the reaction HCOOH* → HCO* + OH* on Ru(10-15) precovered with 1.2 dmbd per nm², 1.69 nm² cell, dmbd: 2,3-dimethylbutadiene
functional: harmonic transition-state theory on r2SCAN+rVV10//rev-vdW-DF2
remark: the same calculation in rev-vdW-DF2 missed its lab check on clean surfaces' barriers; an adsorbed state may be short-lived
log10 k_f(200 °C) in s⁻¹: 8.8
log10 k_f(300 °C) in s⁻¹: 9.6
log10 k_f(400 °C) in s⁻¹: 10.2

the reaction Rh(CH2CHCHCH2)(Cp)* + O* → Rh(cyclo[CCHCHCHCH])(CH2CHCHCH2)* + OH* on Rh(211) precovered with 7.9 O per nm², 1.78 nm² cell
functional: harmonic transition-state theory on RPBE//rev-vdW-DF2
remark: the layer rearranges into a higher form than its reference, and a lower one may exist; the barrier may be too high, as the path starts above the reactants' lowest state; the surface itself rearranges; may be too fast, as any rise to the separated fragments isn't counted
log10 of the forward rate constant in s⁻¹ at 200 °C, per site at unit coverages: -5.8
log10 of the forward rate constant in s⁻¹ at 300 °C, per site at unit coverages: -2.5
log10 of the forward rate constant in s⁻¹ at 400 °C, per site at unit coverages: -0.2